compound & case & functional & mean Bader charge on Al atoms [e] & mean Bader charge on Hf atoms [e] & mean Bader charge on Zr atoms [e] & mean Bader charge on O atoms [e] \\
\hline
Al-doped monoclinic Hf$_{0.5}$Zr$_{0.5}$O$_2$ (P21/c) with Al on 12.5% of cation sites and charge-compensating vacancies on 3.12% of O sites & on a (001) polar-phase template at 0% epitaxial strain, in its own energetically favored orientation, one Hf$_{14}$Zr$_{14}$Al$_4$O$_{62}$ quasirandom configuration & r²SCAN+rVV10 & 2.60 & 2.71 & 2.67 & -1.38 \\